Computed values

[WC] NbO8Sc2Ta (space group Immm) (remark: doubtful: it includes the strain energy of another functional's geometry): energy of mixing ΔE_mix (reference states: ScTaO4 and ScNbO4, both in space group Cmmm) = 0.071 meV atom⁻¹